Task: estimate the GW (G₀W₀@r2SCAN) result for Ba2Se5Sr2Te3Ti2 (#1).
Answer: calculated energy gap 3.0 eV

Q: What does vdW-DF-cx give for ScC3O6H3 (#160)?
A: The atomic volume is 9 A^3/atom.